Simulation summary

[DFT-r2SCAN] hexagonal SmCuGe (P6₃/mmc): elastic shear modulus = 58 GPa, elastic modulus = 144 GPa
[DFT-r2SCAN] cubic LiCu₂ (Fd3̄m): elastic shear modulus = 40 GPa, elastic modulus = 104 GPa
[DFT-PBEsol] cubic Ni₆Zn₂B (Fm3̄m): elastic shear modulus = 64 GPa, elastic modulus = 172 GPa
[DFT-r2SCAN] orthorhombic La₃SbSe₂ (Immm): elastic shear modulus = 35 GPa, elastic modulus = 89 GPa